DFT results

Compound; Space group; Method; Mean density of states in a window of roughly ±0.2 eV centred on EF [states/eV per atom]
CsNa2Au3; P4/mmm; DFT-LDA; 0.230